Simulation summary

- Au3Sn2 (space group Fdd2), (010) surface, 7.0 Å film: TM workfunction 4.43 eV